{"formula": "NF3 adsorbed on bare wurtzite ZnO(10-10)", "case": "coverage 0.75 per nm², intact", "xc": "r2SCAN+rVV10", "remark": "at best metastable, as a reacted form is lower in r2SCAN+rVV10", "deformation energy of the surface [eV]": 0.02, "adsorbate contribution to the deformation energy [eV]": 0.02, "interaction energy of adsorbate and substrate frozen in their adsorbed geometries [eV]": -0.46, "dispersion component of the adsorption energy from the nonlocal correlation functional [eV]": -0.18, "change in zero-point vibrational energy on adsorption [eV]": 0.03, "highest normal-mode wavenumber of the adsorbate in the harmonic approximation [1/cm]": 1065}
{"formula": "Si-terminated bare CoSi2(111) surface (outermost trilayer Si-Co-Si)", "case": "I atom (in I2Si; bonded to Si) of reacted SiI4 (split into I2Si (on Co and Si) and 2 × I (on Co and Si)), coverage 0.91 per nm²", "xc": "PBEsol ΔSCF on r2SCAN+rVV10 geometries", "remark": "its lab check passed, but had no case like this; other products may be lower", "I 3d5/2 core-level binding energy (CLBE, Fermi-level reference, aligned to one measured peak) [eV]": 619.77}
{"formula": "OH-terminated α-cristobalite SiO2(101) (4.9 single silanols/nm²)", "case": "etch step (*O)SiF3 + HF(g) + HF(g) → *OH + HF(g) + SiF4(g) (HF breaking the last Si-O back bond, with a second HF as the proton's relay; once the site has reacted with 2 HF), 1.63 nm² cell", "xc": "r2SCAN+rVV10", "remark": "the saddle covers only a later part of the step", "ZPE(TS) − ZPE(adsorbed state) [eV]": -0.07, "change in zero-point energy from the separated reactants to the transition state [eV]": 0.10}
{"formula": "Pbcn HfO2 (111) slab in vacuum (5 cation layers)", "case": "indexed on a 4.9 × 5.7 × 5.2 Å cell, at +1.5% biaxial strain, bare", "xc": "r2SCAN on r2SCAN+rVV10 geometries", "remark": "not checked against measurements; it may have no barrier to the lower form; only metastable", "surface energy σ (mean of both faces, relative to the equally strained crystal) [J m-2]": 1.48, "E − E_bulk(monoclinic P21/c, unstrained) [meV per cation]": 562.8, "absolute difference in E_vac between the top and bottom surfaces [eV]": 0.00}
{"formula": "zircon-type O4SiZr", "case": "tantalum at the silicon position (Ta_Si)", "xc": "DD-RSH-CAM", "remark": "a further charge may be stable; this method missed its lab check", "upper limit of the stable charge-state range [e]": 1}
{"formula": "t-ZrO2 (100) slab in vacuum (P42/nmc, 8 cation layers)", "case": "indexed on a 3.6 × 3.6 × 5.2 Å cell, with 1 NH3 taken up on each face per 37 Å² cell", "xc": "LDA on r2SCAN+rVV10 geometries", "remark": "not checked against measurements; it may have no barrier to the lower form; rough, as the bare film leaves this phase; only metastable", "mean NH3 uptake energy per molecule, relative to the adsorbate-free film (negative if downhill) [eV]": -1.045}
{"formula": "amorphous Al2O3 film with TiN(001) top and bottom electrodes and 5.2 × 10¹⁴ cm⁻² of extra oxygen", "case": "O atom (bonded to 3 Al at 1.87 to 1.93 Å and 1 Ti at 2.20 Å; bonded to the added Al; 2.1 Å into the amorphous Al2O3 from the electrode's outer plane) at Al on N's site (2.1 Å into the amorphous Al2O3 from the electrode's outer plane) in a stack", "xc": "PBEsol ΔSCF on r2SCAN geometries", "remark": "atoms' shifts narrowly missed their lab check; one small model of the interface; the stack has a lower, rebuilt form; includes a wider rearrangement of the stack; atoms move off their sites; the shift's zero is unsure by a few tenths of an eV", "O 1s core-level shift (CLS) referenced to the average binding energy 3 to 5.5 Å from the metal in amorphous Al2O3 with the defect absent [eV]": 1.12, "initial-state contribution to the O 1s core-level shift relative to the average line 3 to 5.5 Å from the metal in defect-free amorphous Al2O3 [eV]": 1.58, "screening part of the O 1s XPS chemical shift, measured from the mean line position 3–5.5 Å away from the metal in amorphous Al2O3 with the defect absent [eV]": -0.46}
{"formula": "(2×1)-reconstructed Si0.5Ge0.5(100) with each dimer atom capped by a single Cl", "case": "C atom (in C4H10Ga; bonded to 3 H and C; one of 2 alike) of reacted GaEt3 (split into C4H10ClGa (with Cl from the slab, on Cl) and C2H5 (on Ge)), coverage 0.82 per nm²", "xc": "PBEsol ΔSCF on r2SCAN+rVV10 geometries", "remark": "its lab check passed, but had no case like this; one random arrangement of the alloy; other products may be lower", "BE(C 1s) relative to E_vac of the surface prior to adsorption (single-line experimental calibration) [eV]": 290.03}
{"formula": "gallium zinc oxide (amorphous, 1 Ga per 1 Zn)", "case": "Zn atom (bonded to 4 O; 2.77 Å from the defect) at an O vacancy (charge +2; the missing O was bonded to 1 Ga and 3 Zn; nearest metals Ga at 2.1 Å, Zn at 2.7 Å, Zn at 2.8 Å, Zn at 2.9 Å and Ga at 3.2 Å)", "xc": "r2SCAN", "remark": "such values missed their lab check; a learned potential made the glass; includes a lasting rearrangement of the glass", "C_Q (e²qQ/h) of ⁶⁷Zn [MHz]": -17.9, "asymmetry parameter of the nuclear quadrupole interaction": 0.73}
{"formula": "amorphous InGaZnO_x (In/Ga/Zn molar ratio 5/1/3)", "case": "12 non-hydroxyl O atoms (those within 4 Å of the defect) at interstitial H (charge -1; as a hydroxyl; nearest metals In at 2.5 Å, In at 2.6 Å, In at 2.6 Å, Ga at 2.7 Å and Zn at 3.0 Å)", "xc": "r2SCAN", "remark": "not checked against measurements; a learned potential made the glass; it may ionize in a larger cell; metals trap two of the electrons, and in HSE06 such forms are almost never as stable as charge +1; without the cell's charged background, about 0.2 eV higher per unit of positive charge", "initial-state ⟨EB(defect) − EB(no defect)⟩ for the O 1s level of the same atoms [eV]": 0.02}
{"formula": "pristine palladium (111) substrate", "case": "surface Pd atom (bonded to 9 Pd, and to C of the adsorbate; 0.2 Å above the adsorbate-free surface's top heavy atom) beside intact adsorbed Mo(CO)6, coverage 0.95 per nm²", "xc": "r2SCAN ΔSCF on r2SCAN+rVV10 geometries", "remark": "its lab check passed, but had no case like this; at best metastable, as a reacted form is lower", "Pd 3d5/2 core-level binding energy (CLBE, Fermi-level reference, aligned to one measured peak) [eV]": 335.50, "ΔEB(Pd 3d5/2) relative to the substrate line [eV]": 0.42, "initial-state contribution to the Pd 3d5/2 core-level shift relative to the substrate peak [eV]": -0.13, "screening component of the substrate-referenced palladium 3d5/2 binding-energy shift [eV]": 0.55}
{"formula": "amorphous In-Zn oxide (In:Zn = 2:1)", "case": "O atom (bonded to 4 In at 2.12 to 2.25 Å), defect-free, quenched sample 8", "xc": "HSE06 on r2SCAN geometries", "remark": "such values missed their lab check; a learned potential made the glass", "¹⁷O quadrupole coupling constant (C_Q) [MHz]": -2.93}
{"formula": "zinc-blende GaAs", "sg": "F-43m", "case": "interstitial Ni, charge 0", "xc": "r2SCAN", "mean QTAIM charge q(As) of 3 atoms 2.4 Å from the centre of the defect [e]": -0.67, "mean QTAIM charge q(Ga) of 3 atoms 2.4 Å from the centre of the defect [e]": 0.63, "Bader partial charge q on one arsenic atom lying 3.6 Å from the defect center [e]": -0.66, "mean QTAIM charge q(Ga) of 3 atoms 3.6 Å from the centre of the defect [e]": 0.67, "Bader partial charge q on one gallium atom lying 3.8 Å from the defect center [e]": 0.67, "mean QTAIM charge q(As) of 3 atoms 3.8 Å from the centre of the defect [e]": -0.66}
{"formula": "amorphous InGaZnO_x (In/Ga/Zn molar ratio 3/2/1)", "case": "Ga atom (bonded to 4 O; 2.74 Å from the defect) at an O vacancy holding one H (charge +1; as H on metal; the missing O was bonded to 2 In and 1 Ga; nearest metals In at 1.9 Å, In at 2.1 Å, Ga at 2.7 Å, Ga at 3.1 Å and Ga at 3.4 Å)", "xc": "HSE06 on r2SCAN geometries", "remark": "such values missed their lab check; a learned potential made the glass", "⁷¹Ga C_Q [MHz]": 24.2}
{"formula": "orthorhombic Si2Ti", "sg": "Cmcm", "case": "beryllium at the silicon position (Be_Si), the lowest of the inequivalent sites, rich limits set by the pure elements or spontaneous vacancies, ignoring other compounds", "xc": "RPBE on r2SCAN geometries", "remark": "not checked against measurements", "dissolution energy of Be from bulk Be (Ti-rich) [eV]": -0.78, "dissolution energy of Be from bulk Be (Si-rich) [eV]": -0.09}
{"formula": "decomposition of surface-bound CH3CH(CH3)OH to surface-bound CH3CH(CH2)OH and H on Mo(110) with 1.8 coadsorbed CH2CHCHCH2 per nm²", "case": "1.12 nm² cell", "xc": "rev-vdW-DF2", "remark": "this method missed its lab check on clean surfaces' barriers; the layer has a lower arrangement that the search missed", "ETS − EIS, with the adsorbed reactant as initial state [eV]": 0.60, "coverage-induced shift of the transition-state energy from its clean-surface value, both relative to the gas phase [eV]": 0.14}
{"formula": "tetragonal HfO4Si", "sg": "I41/amd", "case": "phosphorus at the silicon position adjacent to yttrium at the hafnium position (P_Si–Y_Hf), in its lowest form at each charge", "xc": "r2SCAN", "remark": "not checked against measurements", "minimum principal component of the elastic dipole tensor, charge state -2, Fermi level at the valence band maximum (positive for expansion) [eV]": 17.7, "elastic dipole P_mid (intermediate eigenvalue, positive for outward expansion of the crystal), charge -2, EF = VBM [eV]": 19.8, "highest principal component of the elastic dipole tensor, P_max (charge state -2, Fermi level at the valence band maximum, positive for expansion of the host) [eV]": 28.4}
{"formula": "rock-salt MgO with 1 Al for Mg and 1 N for O in 16 formula units", "case": "lowest arrangement found, stress-free, space group I4mm, pseudocubic axes a ≤ b ≤ c, single domain at 0 K and fixed strain", "xc": "r2SCAN+rVV10 with PBEsol's Born charges and ε∞", "remark": "this method missed its lab check; r2SCAN+rVV10 misses the rise in permittivity seen in real (Be,Mg)O films", "average static permittivity ⟨εs⟩": 10.7, "static κ along the a axis": 10.5, "static κ along the b axis": 10.8, "static k value in the c direction": 10.8}
{"formula": "thermal ALD of NiSi on Ni/Si-terminated NiSi(010) (axes b < a < c) from Ni(Me-amd)2, then Si3H8", "case": "doses: 10 Pa for 2 s then 100 Pa for 10 s, with 5 s purges, Me-amd: N,N'-dimethylacetamidinate", "xc": "a mean-field microkinetic model on optB88-vdW//rev-vdW-DF2 (worse than guessing on published processes)", "remark": "this model missed its lab check; growth from the precursor alone may be false; the precursor already loosens a ligand as it lands; the model has no sink for the precursor's carbon, so any that stays limits growth; saturation is unsure, as dense layers rebuild the surface; unlimited, CVD-like growth from an endless supply of gas, off the film's composition, with solid C favoured; the amount may depend on the film's assumed reach", "net Ni growth per cycle at 400 °C [atoms/nm²]": 2500, "net Si growth per cycle at 400 °C [atoms/nm²]": 5000}
{"formula": "polar orthorhombic (Pca21) Hf0.5Zr0.5O2 with C on 3.12% of the anion sites and compensating vacancies on 3.12% of the O sites", "case": "stress-free, one quasi-random Hf16Zr16C2O60 cell, lowest unconstrained path found for polarization reversal in 32 formula units", "xc": "HSE06 on r2SCAN+rVV10 geometries", "computed bandgap energy (at the transition state) [eV]": 3.42}
{"formula": "amorphous InGaZnO_x (In/Ga/Zn molar ratio 1/2/1)", "case": "14 non-hydroxyl O atoms (those within 4 Å of the defect) at interstitial H (charge -1; as a hydroxyl; nearest metals In at 2.7 Å, In at 2.9 Å, Ga at 3.1 Å, Ga at 3.2 Å and In at 3.2 Å)", "xc": "r2SCAN", "remark": "not checked against measurements; a learned potential made the glass; metals trap two of the electrons, and in HSE06 such forms are almost never as stable as charge +1; includes a lasting rearrangement of the glass; without the cell's charged background, about 0.2 eV higher per unit of positive charge", "initial-state ⟨EB(defect) − EB(no defect)⟩ for the O 1s level of the same atoms [eV]": -0.21}
{"formula": "atomic H adsorbed on Rh(211) precovered with 1.7 (MeCp) per nm²", "case": "1.78 nm² cell", "xc": "rev-vdW-DF2", "remark": "the layer has a lower arrangement that the search missed", "Bader charge on the adsorbate (net) [e]": -0.20, "Δφ on adsorption [eV]": 0.05, "upper end of the adsorbate's harmonic vibrational spectrum [1/cm]": 1288}
{"formula": "amorphous InGaZnO_x (In/Ga/Zn molar ratio 1/4/1)", "case": "O atom (bonded to 2 Ga and 1 Zn; 3.28 Å from the defect) at an O vacancy (charge +2; the missing O was bonded to 2 Ga and 1 Zn; nearest metals Zn at 2.0 Å, Ga at 2.4 Å, Ga at 3.0 Å, Zn at 3.5 Å and In at 3.6 Å)", "xc": "r2SCAN", "remark": "not checked against measurements; a learned potential made the glass; without the cell's charged background, about 0.2 eV higher per unit of positive charge; with the core hole its sign may differ", "initial-state O 1s core-level binding energy shift relative to the O average in the defect-free film [eV]": 0.41, "O 1s binding energy shift without final-state effects, relative to the same atom in the absence of the defect [eV]": 0.33}
{"formula": "Ga–O bond cleavage in GaCl2(H2O)-OGa(OH)2(H2O) (a cluster model of Ga2O3) by HF2⁻ in aqueous solution", "case": "3 further explicit waters, etchant at 1 mol/L, a path on which the metal first binds the new group", "xc": "ωB97M-V/C-PCM//B3LYP-D4", "remark": "this method missed its lab check; includes the metal's uptake of water; the metal may hold too few waters; forms with a further bridge, which can be much lower, were left out", "G(reactant complex) − G(separated reactants) at 25 °C [kJ mol⁻¹]": -10.4, "Gibbs free energy of the first transition state (Ga-F bond formation) relative to the separated reactants at 25 °C [kJ mol⁻¹]": -6.7, "ΔG of the first intermediate (bond unbroken, new non-aqua ligand on the metal) vs. separated reactants at 25 °C [kJ mol⁻¹]": -50.7, "Gibbs energy change from the separated reactants to transition state 2 (formation of the Ga–F bond accompanied by hydrogen transfer) at 25 °C [kJ mol⁻¹]": -23.8, "relative free energy of the bond-intact second intermediate bearing a new non-aqua ligand on the metal (25 °C, sum of isolated reactants set to zero) [kJ mol⁻¹]": -63.1, "TS3 free energy vs. free reactants (Ga-O bond rupture, 25 °C) [kJ mol⁻¹]": -29.3}